Calculated properties

- AuCu4Tb (space group F-43m): r2SCAN ε_2^inter(0.5 eV) 165, ε_2^inter(0.75 eV) 54, ε_2^inter(1 eV) 25, ε_2^inter(1.25 eV) 7.6, ε_2^inter(1.5 eV) 6.3, ε_2^inter(2 eV) 12
- BiAg5Se5 (space group C2/m): r2SCAN real part of the dielectric constant at a wavelength of 633 nm 8.2, ε″(633 nm) 9.5
- Sn2CaAs2 (space group R-3m): r2SCAN+rVV10 Drude plasma frequency 0.96 eV, r.m.s. Fermi speed 3.78 ×10⁵ m/s, ρ_0λ product 215 ×10⁻¹⁶ Ω m², minimum plasma frequency 0.80 eV, plasma frequency along the direction where it is highest 1.03 eV, resistivity–mean free path product along the best axis 194 ×10⁻¹⁶ Ω m²
- C10H6N8 (space group P21/c): HSE06 calculated band gap 2.79 eV
- NaCa4(BO3)3 (space group Ama2): r2SCAN C11 186 GPa, C12 68.1 GPa, C13 71.0 GPa, C22 136 GPa, C23 53.0 GPa, C33 185 GPa
- Pd6Ni2Ti (space group C2/m): r2SCAN magnetic moment 0.20 μ_B/atom
- Au6RhMg2 (space group C2/m): r2SCAN heat of formation -0.33 eV per atom
- V2PaCsO8 (space group P-3m1): r2SCAN average electron effective mass 2.20 m0
- Sr7In3N2 (space group Cmmm): r2SCAN Sr-4d N(E_F) per eV per Sr atom 0.35, In-5s N(E_F) per eV per In atom 0.018, In-5p N(E_F) per eV per In atom 1.03, N-2p N(E_F) per eV per N atom 0.095
- MgDyRbTe3 (space group Cmcm): r2SCAN+rVV10 shifted to the HSE06 gap a-axis refractive index at 589 nm 2.81, RI at 589 nm (along b) 2.54, refractive index n_c at 589 nm 2.70
- K2TiSi6O15 (space group P21): r2SCAN average QTAIM charge of K 0.90 e, average QTAIM charge of Ti 2.47 e, average QTAIM charge of Si 3.34 e, average QTAIM charge of O -1.62 e
- MnCdCsCl5 (space group C2/c): r2SCAN+U+rVV10 effective mass of electrons at an angle of 6° to the crystallographic c axis 0.47 m0, m_e* along b 0.70 m0, m_e* at 6° from the (100) plane normal 0.75 m0